Ti2MoAl (P4/mmm) by r²SCAN => optical absorption per unit volume of a small spherical particle in water between 400 and 700 nm 9.8 μm²/μm³, optical absorption per unit volume of a small spherical particle in water between 700 and 1350 nm 4.1 μm²/μm³
monoclinic Ca₃Cu₄Sn₄ (C2/m, monoclinic) by r²SCAN => optical absorption per unit volume of a small spherical particle in water between 400 and 700 nm 22 μm²/μm³, optical absorption per unit volume of a small spherical particle in water between 700 and 1350 nm 8.5 μm²/μm³
orthorhombic Sc₂Cu₄Be₃ (Fmmm, orthorhombic) by r²SCAN => optical absorption per unit volume of a small spherical particle in water between 400 and 700 nm 20 μm²/μm³, optical absorption per unit volume of a small spherical particle in water between 700 and 1350 nm 6.0 μm²/μm³
cubic Li₄MnBr₆F (F4̄3m, cubic) by r²SCAN+U+rVV10 => optical absorption per unit volume of a small spherical particle in water between 400 and 700 nm 3.7 μm²/μm³, optical absorption per unit volume of a small spherical particle in water between 700 and 1350 nm 9.2 μm²/μm³